[r²SCAN + a Boltzmann size-effect model] LuPdIn (P-62m), (0001) top surface, current in that plane and perpendicular to [11-20], single crystal with fully diffuse surfaces (remark: not checked against measurements; its bulk resistivity comes from a calculation that missed its lab check; the phonons aren't converged): 295 K resistivity of a square nanowire, 5 nm × 5 nm cross-section = 98.5 uOhm cm, 295 K resistivity of a square nanowire, 10 nm × 10 nm cross-section = 76.6 uOhm cm, 295 K resistivity of a square nanowire, 20 nm × 20 nm cross-section = 65.8 uOhm cm
[r²SCAN with spin–orbit coupling + a Boltzmann size-effect model] epsilon-Au3In, orientation-averaged, single crystal, totally diffuse boundaries (p = 0), setting with a < b (remark: not checked against measurements; its bulk resistivity comes from a calculation that missed its lab check): 295 K resistivity of a square nanowire, 5 nm × 5 nm cross-section = 34.0 uOhm cm, 295 K resistivity of a square nanowire, 10 nm × 10 nm cross-section = 24.0 uOhm cm, 295 K resistivity of a square nanowire, 20 nm × 20 nm cross-section = 18.9 uOhm cm, 295 K resistivity of a square nanowire, 50 nm × 50 nm cross-section = 16.1 uOhm cm
[r²SCAN + a Boltzmann size-effect model] Pt2Al3 (P-3m1, No. 164), (11-20)-oriented single crystal, current direction [0001], completely diffuse boundary scattering at the surfaces (remark: not checked against measurements; its bulk resistivity comes from a calculation that missed its lab check): 295 K resistivity of a square nanowire, 5 nm × 5 nm cross-section = 52.1 uOhm cm, 295 K resistivity of a square nanowire, 10 nm × 10 nm cross-section = 32.7 uOhm cm, 295 K resistivity of a square nanowire, 20 nm × 20 nm cross-section = 21.7 uOhm cm
[r²SCAN + a Boltzmann size-effect model] CuBe2 (Fd-3m, No. 227), (110)-oriented single crystal, current direction [1-10], completely diffuse boundary scattering at the surfaces (remark: not checked against measurements; its bulk resistivity comes from a calculation that missed its lab check): 295 K resistivity of a square nanowire, 5 nm × 5 nm cross-section = 27.6 uOhm cm, 295 K resistivity of a square nanowire, 10 nm × 10 nm cross-section = 16.5 uOhm cm, 295 K resistivity of a square nanowire, 20 nm × 20 nm cross-section = 10.7 uOhm cm
[r²SCAN + a Boltzmann size-effect model] cubic Laves phase Al2Lu, (110) single crystal, in-plane transport perpendicular to [1-10], fully diffuse surface scattering (p = 0) (remark: not checked against measurements; its bulk resistivity comes from a calculation that missed its lab check): 295 K resistivity of a square nanowire, 5 nm × 5 nm cross-section = 47.1 uOhm cm, 295 K resistivity of a square nanowire, 10 nm × 10 nm cross-section = 33.9 uOhm cm, 295 K resistivity of a square nanowire, 20 nm × 20 nm cross-section = 27.1 uOhm cm
[r²SCAN + a Boltzmann size-effect model] D022-TiGa3, (111)-oriented single crystal, current direction [1-10], completely diffuse boundary scattering at the surfaces (remark: not checked against measurements; its bulk resistivity comes from a calculation that missed its lab check): 295 K resistivity of a square nanowire, 5 nm × 5 nm cross-section = 28.1 uOhm cm, 295 K resistivity of a square nanowire, 10 nm × 10 nm cross-section = 19.9 uOhm cm, 295 K resistivity of a square nanowire, 20 nm × 20 nm cross-section = 15.6 uOhm cm
[r²SCAN + a Boltzmann size-effect model] L10 PdZn, (100)-oriented single crystal, current direction [010], completely diffuse boundary scattering at the surfaces (remark: not checked against measurements; its bulk resistivity comes from a calculation that missed its lab check): 295 K resistivity of a square nanowire, 5 nm × 5 nm cross-section = 46.9 uOhm cm, 295 K resistivity of a square nanowire, 10 nm × 10 nm cross-section = 26.1 uOhm cm, 295 K resistivity of a square nanowire, 20 nm × 20 nm cross-section = 15.4 uOhm cm
[r²SCAN + a Boltzmann size-effect model] ZrSi2 (Cmcm), averaged over orientations, single crystal with fully diffuse surfaces (remark: not checked against measurements; its bulk resistivity comes from a calculation that missed its lab check): 295 K resistivity of a square nanowire, 5 nm × 5 nm cross-section = 76.4 uOhm cm, 295 K resistivity of a square nanowire, 10 nm × 10 nm cross-section = 48.1 uOhm cm, 295 K resistivity of a square nanowire, 20 nm × 20 nm cross-section = 33.7 uOhm cm, 295 K resistivity of a square nanowire, 50 nm × 50 nm cross-section = 25.1 uOhm cm